Task: estimate the HSE06 result for an interstitial H atom close to the interface between SiO₂ and Si(001) (model no. 3) (Δz = 8.3 Å into Si from interface 1, 2 Si bonded in the +1 state, 1 Si in the -1 state) (remark: one site in one model).
Answer: spin-only total magnetic moment of the supercell, charge state -1 0.00 μ_B, shortest interatomic distance from the H atom to a bonded neighbour, Si, charge state -1 1.69 Å and IAO atomic charge of H for the defect in charge state -1 -0.24 e

Task: estimate the HSE06 result for a C vacancy near the SiO₂/4H-SiC interface, with SiO₂ on both polar faces (in 4H-SiC, 6.4 Å from Si-face SiO₂/4H-SiC(0001) interface 1, site coordinated by 4 Si) (remark: one site in one model).
Answer: spin-only total magnetic moment of the supercell, charge state -2 0.00 μ_B and d_min(Si–Si) across the vacancy, q = -2 2.46 Å

Task: estimate the HSE06 result for V_O with added Cl near the a-SiO₂/a-InGaZnO₄ interface (model 2) (z = 2.3 Å into amorphous InGaZnO₄, with z = 0 at interface 1) (remark: one site in one model).
Answer: spin-only total magnetic moment of the supercell, charge state +1 0.00 μ_B, shortest interatomic distance from the Cl atom to a bonded neighbour, Zn, charge state +1 2.334 Å and IAO atomic charge of Cl for the defect in charge state +1 -0.23 e

Q: What does r2SCAN+rVV10 give for one H2 molecule on free-standing monolayer 1H-MoS2 with one Mo vacancy (dissociated and chemisorbed) (remark: one such state, which may not be the lowest)?
A: The M_tot (spin) is 0.00 μ_B.

Task: estimate the HSE06 result for zirconium atom replacing molybdenum next to a missing tellurium atom in a free-standing 2H-MoTe₂ monolayer (remark: such sites, shapes and spins missed their lab check).
Answer: total spin magnetisation (q = +1) 1 μ_B, Zr–Te bond length to the nearest neighbor (q = +1) 2.73 Å, Bader charge of the Zr atom in charge state +1 1.62 e, Zr–Te bond length to the nearest neighbor (q = 0) 2.83 Å, Bader charge of the Zr atom in charge state 0 1.57 e and total spin magnetisation (q = -1) 1 μ_B

Task: estimate the HSE06 result for interstitial O near the interface of amorphous Al2O3 on amorphous InGaZnO4 (5.3 Å into the amorphous InGaZnO4 from interface 2, bonded to 1 Ga + 1 O + 1 Zn at charge +2, bonded to 1 Ga + 2 In at charge -2) (remark: one site in one model).
Answer: spin-only total magnetic moment of the supercell, charge state +1 1 μ_B, minimum bond length at the O atom (O–O bond), charge state +1 1.305 Å, IAO atomic charge of O for the defect in charge state +1 -0.20 e and maximum Hirshfeld spin moment on a single atom (O), charge state +1 0.46 μ_B

Q: What does HSE06 give for an O vacancy with added Cl near the interface of orthorhombic Hf0.5Zr0.5O2(100) on amorphous SiO2 (0.3 Å into the orthorhombic Hf0.5Zr0.5O2 from interface 1) (remark: one site in one model)?
A: The spin-only total magnetic moment of the supercell, charge state +1 is 0.00 μ_B, the shortest interatomic distance from the Cl atom to a bonded neighbour, Hf, charge state +1 is 2.498 Å and the IAO atomic charge of Cl for the defect in charge state +1 is -0.26 e.

Q: What does HSE06 give for Sb_S in free-standing monolayer 2H-WS₂ (remark: such sites, shapes and spins missed their lab check)?
A: The total spin magnetisation (q = -1) is 0.0 μ_B, the Sb–W bond length to the nearest neighbor (q = -1) is 2.74 Å and the Bader charge of the Sb atom in charge state -1 is 0.05 e.

Q: What does HSE06 give for extra H atom at an interstitial site near the amorphous HfO₂/amorphous InGaZn₄O₇ interface (1.8 Å from interface 1 in a-HfO₂, bonded to 1 O for q = +1 and to 1 Ga + 1 Zn for q = -1) (remark: one site in one model)?
A: The spin-only total magnetic moment of the supercell, charge state +1 is 0.00 μ_B, the shortest interatomic distance from the H atom to a bonded neighbour, O, charge state +1 is 0.989 Å and the IAO atomic charge of H for the defect in charge state +1 is 0.35 e.

Task: estimate the HSE06 result for near-interface Si dangling bond (back bonds: 2 Si, 1 O) in HfSiO₄ on Si(001) (0.7 Å deep in Si, interface 1, top HfSiO₄/Si(001) interface) (remark: one site in one model).
Answer: spin-only total magnetic moment of the supercell, charge state +1 0.00 μ_B, shortest interatomic distance from the Si atom to a bonded neighbour, O, charge state +1 1.603 Å and IAO atomic charge of Si for the defect in charge state +1 0.82 e

Task: estimate the HSE06 result for interstitial H near the interface of amorphous HfO2 on amorphous SiO2 (4.0 Å into the amorphous SiO2 from interface 2, bonded to 1 O at charge +1, bonded to 1 Si at charge -1) (remark: one site in one model).
Answer: spin-only total magnetic moment of the supercell, charge state 0 1 μ_B, IAO atomic charge of H for the defect in charge state 0 0.01 e and maximum Hirshfeld spin moment on a single atom (H), charge state 0 0.91 μ_B

Q: What does HSE06 give for V_Si near the Si₄O₅N₂/Si(001) interface (Δz = 8.9 Å into Si from interface 2, site with coordination 4 (all Si)) (remark: one site in one model)?
A: The spin-only total magnetic moment of the supercell, charge state +2 is 0.00 μ_B and the d_min(Si–Si) across the vacancy, q = +2 is 4.01 Å.

Task: estimate the HSE06 result for an N dangling bond (backed by three Ga) with added F near the interface of Al2O3 on GaN(0001) (N-face GaN(0001̄)/Al₂O₃, interface no. 2, 1.3 Å on the GaN side) (remark: one site in one model; the passivant doesn't stay bonded at the defect; the defect moves or rebonds away from this site).
Answer: spin-only total magnetic moment of the supercell, charge state -1 1 μ_B, shortest interatomic distance from the F atom to a bonded neighbour, Al, charge state -1 1.917 Å, IAO atomic charge of F for the defect in charge state -1 -0.51 e and maximum Hirshfeld spin moment on a single atom (N), charge state -1 0.76 μ_B

Task: estimate the HSE06 result for interstitial H near the interface of SiO2 on Si0.75Ge0.25(001) strained to Si (5.6 Å into the amorphous SiO2 from interface 1, bonded to 1 O at charge +1, bonded to 1 Si at charge -1) (remark: one site in one model).
Answer: spin-only total magnetic moment of the supercell, charge state +1 0.00 μ_B, shortest interatomic distance from the H atom to a bonded neighbour, O, charge state +1 1.05 Å and IAO atomic charge of H for the defect in charge state +1 0.39 e

Q: What does HSE06 give for a Ga vacancy plus added H near the amorphous Al₂O₃/amorphous InGa₃Zn₂O₈ interface (z = 2.2 Å into amorphous InGa₃Zn₂O₈, with z = 0 at interface 1) (remark: one site in one model; the defect moves or rebonds away from this site)?
A: The spin-only total magnetic moment of the supercell, charge state -1 is 1 μ_B, the shortest interatomic distance from the H atom to a bonded neighbour, O, charge state -1 is 0.965 Å, the IAO atomic charge of H for the defect in charge state -1 is 0.41 e and the maximum Hirshfeld spin moment on a single atom (O), charge state -1 is 0.83 μ_B.

Q: What does HSE06 give for S-decorated O vacancy near the interface of amorphous HfO₂ on amorphous In₂O₃ (z = 2.0 Å into amorphous HfO₂, with z = 0 at interface 1) (remark: one site in one model)?
A: The spin-only total magnetic moment of the supercell, charge state 0 is 0.00 μ_B, the shortest interatomic distance from the S atom to a bonded neighbour, Hf, charge state 0 is 2.477 Å and the IAO atomic charge of S for the defect in charge state 0 is -0.45 e.